O-precovered Ru(0001) (0.25 ML, hcp sites, 2×2), surface Ru atom (bonded to O and 9 Ru, and to 2 C and Cr of the adsorbate; 0.9 Å below the adsorbate-free surface's top heavy atom) beside reacted Cr(CO)6 (split into C5CrO5 (on Ru) and CO (on Ru)), adsorption density 0.99 nm⁻² / r²SCAN on r²SCAN+rVV10 geometries (remark: other products may be lower) / Bader charge of Ru (ground state): 0.34 e / Bader charge of Ru (with the core hole, counting its charge): 0.02 e